According to r²SCAN, a (010)-oriented UReB₄ surface (space group Cmmm, #65) (thickness t = 9.3 Å) has a surface energy of 2.8 J/m2.

At the SevenNet-0 (machine-learned potential) level, a (100)-oriented K₃F₂Br surface (space group Immm, #71) (thickness t = 8.5 Å) shows a surface energy of 0.3 J/m2.

According to MS0, a (110)-oriented Ru₂AuAl₃ surface (space group P4/mmm, #123) (thickness t = 6.5 Å) (remark: doubtful: it includes the strain energy of another functional's geometry) has a surface energy of 2.0 J/m2.

According to TM, a (100)-oriented NiAgCu₂ surface (space group I4/mmm, #139) (thickness t = 7.5 Å) (remark: doubtful: it includes the strain energy of another functional's geometry) has a surface energy of 1.9 J/m2.

According to BEEF-vdW, the (010) surface of Mg5Rh6Te (space group Cmmm) (6.6 Å film) (remark: doubtful: it includes the strain energy of another functional's geometry) has a surface energy of 1.6 J/m2.

According to r²SCAN, a (101̄0)-oriented BaNi₃ surface (space group P6₃/mmc, #194) (thickness t = 10.6 Å) has a surface energy of 1.5 J/m2.

At the EAM (force field) level, a (100)-oriented TiTaMo₄ surface (space group Cmmm, #65) (thickness t = 8.9 Å) shows a surface energy of 2.0 J/m2.

At the LDA level, the (311) surface of CaF2 (space group Fm-3m) (9.8 Å film) (remark: doubtful: it includes the strain energy of another functional's geometry) shows a surface energy of 1.2 J/m2. Experiment gives CaF2 (fluorite, Fm-3m) a surface energy of 0.45 J/m² (controlled cleavage).

According to LDA, a (100)-oriented InSb₂Se surface (space group P1̄, #2) (thickness t = 8.0 Å) (remark: doubtful: it includes the strain energy of another functional's geometry) has a surface energy of 0.5 J/m2.

According to HSE06, a (100)-oriented Pt₄ZnAl₃ surface (space group I4/mmm, #139) (thickness t = 10.0 Å) (remark: doubtful: it includes the strain energy of another functional's geometry) has a surface energy of 1.5 J/m2.

According to r²SCAN, a (100)-oriented nickel disulfide surface (space group Pnnm, #58) (thickness t = 9.0 Å) has a surface energy of 0.6 J/m2.

At the MACE-MPA-0 (machine-learned potential) level, a (100)-oriented Co₂WSi₂ surface (space group I4/mmm, #139) (thickness t = 7.0 Å) shows a surface energy of 2.3 J/m2.